DFT results

CoNiSe2 (P-3m1), +1% biaxial strain in the (0001) plane; r2SCAN; density of states within about 0.2 eV of the Fermi level: 0.787 states/eV per atom; mean Fermi velocity: 3.411 10⁵ m/s